First-principles data

Q: What does LDA give for Ge2S3Te (P3m1)?
A: The computed band gap is 0.0 eV.

Task: estimate the LDA result for Mn$_{2}$RuIn (F$\bar{4}$3m).
Answer: computed band gap 0.0 eV

Q: What does HSE06 give for Ru$_{2}$Al$_{3}$ (I4/mmm) (under 5 GPa pressure)?
A: The computed band gap is 0.0 eV.

Task: estimate the DD-RSH-CAM result for MgV$_{2}$O$_{2}$F$_{8}$ (C2/m) (under 1 GPa pressure).
Answer: computed band gap 9.3 eV

Task: estimate the GLLB-SC result for PbIn$_{2}$SnO$_{6}$ (R$\bar{3}$) (under 1.5 GPa pressure).
Answer: computed band gap 3.5 eV

Task: estimate the HSE06 result for TaNiGa (Cmcm) (-2% (010) biaxial strain).
Answer: computed band gap 0.0 eV

Q: What does LDA give for SnGe$_{4}$Si$_{7}$ (P3m1) (-1.5% (0001) biaxial strain)?
A: The computed band gap is 0.0 eV.

Task: estimate the TPSS result for VRu2Ga (Pm-3m).
Answer: computed band gap 0.0 eV

Task: estimate the HSE06 result for MgHg2STe2 (Cm) (at 1.5 GPa).
Answer: computed band gap 0.9 eV

Task: estimate the r2SCAN result for HfVCr$_{2}$N$_{2}$ (Amm2) (lattice parameters set to HfVMo$_{2}$N$_{2}$ values) (remark: doubtful).
Answer: computed band gap 0.0 eV

Q: What does HSE06 give for Al$_{7}$P$_{6}$Sb (Cm) ([010] axis strained uniaxially by -0.75%)?
A: The computed band gap is 1.1 eV.

Task: estimate the r²SCAN+D3(BJ)-ATM result for Sc2SbTe (Pmmn) (on the lattice of Sc2SbSe).
Answer: computed band gap 0.0 eV

Task: estimate the optPBE-vdW result for PbSn2S3 (P-3m1) (-2.25% uniaxial strain along [1-100], other dimensions held).
Answer: computed band gap 0.0 eV

Task: estimate the WC result for LaCuF$_{6}$ (R$\bar{3}$).
Answer: computed band gap 0.0 eV

Q: What does HSE06 give for C54 titanium digermanide (Fddd) (under biaxial strain of +1% in the (010) plane, other dimensions fixed)?
A: The computed band gap is 0.0 eV.
When unstrained TiGe2 (Fddd) is measured, the band gap is 0 eV (metallic, no gap).

Q: What does LDA give for ZnAlNSe (R3m)?
A: The computed band gap is 0.0 eV.

Q: What does rev-vdW-DF2 give for W$_{2}$MoGe$_{2}$Si$_{4}$ (Fmm2)?
A: The computed band gap is 0.0 eV.

Task: estimate the HSE06 result for AuNi$_{4}$Cu$_{4}$In$_{3}$ (P3m1) (under 3 GPa pressure).
Answer: computed band gap 0.0 eV

Q: What does r²SCAN+rVV10 give for InB$_{4}$N$_{2}$P$_{3}$ (R3m)?
A: The computed band gap is 0.0 eV.

Task: estimate the rVV10 result for C$_{6}$H$_{6}$N$_{2}$O$_{4}$S (Cc) (under 1.5 GPa pressure).
Answer: computed band gap 2.4 eV

Q: What does PBE0@PBE give for AlB5N6 (P3m1) (at 3 GPa)?
A: The computed band gap is 5.3 eV.

Q: What does HSE06 give for akimotoite (magnesium metasilicate) ([1$\bar{1}$00] axis strained uniaxially by -4.5%)?
A: The computed band gap is 8.3 eV.
As measured, unstrained MgSiO3 (enstatite, Pbca) has a band gap of 8.8 eV (300 K, normal-incidence specular reflectance).

Q: What does HSE06 give for BaInSiF (P4/nmm)?
A: The computed band gap is 0.0 eV.

Q: What does evGW0@r²SCAN give for Se$_{2}$I (C2/m)?
A: The computed band gap is 1.0 eV.